## non-crystalline SiO2 with 4.1 surface OH groups per square nanometer, bis(ethylcyclopentadienyl)ruthenium adsorbed on a full inhibitor layer of butanoic acid (bound by nPrCOOH + OH* → C4H7O2* + H2O; 3.4 per nm²), less one molecule per cell,, 1.45 nm² cell
optB88-vdW//r2SCAN+rVV10 results
remark: not checked against measurements; one patch of a glass that a learned potential made; the slab has a lower form
adsorption energy of the intact molecule, negative when bound: -1.06 eV

## non-crystalline HfO2 with 6.7 surface OH groups per square nanometer, (cyclopentadienyl)tris(dimethylamido)hafnium adsorbed on a full inhibitor layer of ethanol (bound by EtOH + OH* → C2H5O* + H2O; 5.9 per nm²), less one molecule per cell,, 1.19 nm² cell
rev-vdW-DF2//r2SCAN+rVV10 results
remark: not checked against measurements; one patch of a glass that a learned potential made
adsorption energy of the intact molecule, negative when bound: -0.79 eV

## non-crystalline Al2O3 with 7.2 surface OH groups per square nanometer, MoCl5 adsorbed on a full inhibitor layer of methanesulfonic acid (bound by MeSO3H + OH* → CH3SO3* + H2O; 3.6 per nm²), less one molecule per cell,, 1.11 nm² cell
rev-vdW-DF2//r2SCAN+rVV10 results
remark: not checked against measurements; includes a rearrangement of the surface; one patch of a glass that a learned potential made; the adsorbed precursor has a lower state, perhaps behind a barrier; the slab has a lower form
adsorption energy of the intact molecule, negative when bound: -0.91 eV

## bare Ru(0001), Hf(NO3)4 adsorbed on a full inhibitor layer of acetylacetone (enol) (bound by Hacac → C5H7O2* + ½ H2; 2.5 per nm²), 1.57 nm² cell
r2SCAN+rVV10 results
remark: not checked against measurements; it binds more strongly between the inhibitors; the adsorbed precursor is ionized, so this holds only at about one per cell
adsorption energy of the intact molecule, negative when bound: -1.02 eV

## bare Mo(110), MoCl5 adsorbed on a full inhibitor layer of 1,2,4-triazole (bound by triazole → C2H3N3*; 2.6 per nm²), 1.54 nm² cell
rev-vdW-DF2//r2SCAN+rVV10 results
remark: not checked against measurements
adsorption energy of the intact molecule, negative when bound: -2.11 eV

## bare W(110) surface, HfCl4 adsorbed on a full inhibitor layer of butanethiol (bound by BuSH → C4H9* + S* + ½ H2; 2.7 per nm²), 1.48 nm² cell
rev-vdW-DF2//r2SCAN+rVV10 results
remark: not checked against measurements
adsorption energy of the intact molecule, negative when bound: -0.52 eV

## β-Si3N4(0001) with 6.0 OH/nm² and 6.0 NH/nm², butanethiol adsorbed, 1.50 nm² cell
HSE06-D3(BJ)//r2SCAN+rVV10 results
remark: not checked against measurements; the slab has a lower form
adsorption energy of the intact molecule, negative when bound: -0.64 eV

## pristine (100) surface of TiN, MoOF4 adsorbed on a full inhibitor layer of acetic acid (bound by AcOH → C2H3O2* + ½ H2; 5.6 per nm²), less one molecule per cell,, 1.78 nm² cell
r2SCAN+rVV10 results
remark: not checked against measurements
adsorption energy of the intact molecule, negative when bound: -3.46 eV

## bare Cu(111), methoxo(methyl)bis(methylcyclopentadienyl)hafnium adsorbed on a full inhibitor layer of aniline (bound by aniline → C6H6N* + ½ H2; 5.4 per nm²), 1.48 nm² cell
optB88-vdW//r2SCAN+rVV10 results
remark: not checked against measurements
adsorption energy of the intact molecule, negative when bound: -0.82 eV